{"compound": "gas-phase dissociation Rh(EtCp)2⁺ → Rh(EtCp) + EtCp⁺", "method": "ωB97M-V//ωB97X-D3(BJ)", "remark": "not checked against measurements; a ground state's spin is unsure", "ΔE_diss(0 K) [eV]": 7.10}